First-principles data

rVV10 predicts that I substituting for Te in TiSTe (P2/m) (1 in 8) has a substitutional energy of -0.74 eV. SevenNet-0+D3(BJ) (machine-learned potential) gives a Sb_Se center (next to 3 Mg and 1 Zn) in MgZn₅S₄Se₂ (No. 156) (1 in 6) a substitutional energy of 2.64 eV. PBEsol gives a Ge_Si center in CaNi₃Si₂ (No. 191) (1 in 12) a substitutional energy of 0.50 eV. HSE06 gives Zr substituting for V in V4Cr3Ir (P4/mmm) (1 in 16) (remark: doubtful: it includes the strain energy of another functional's geometry) a substitutional energy of 1.56 eV.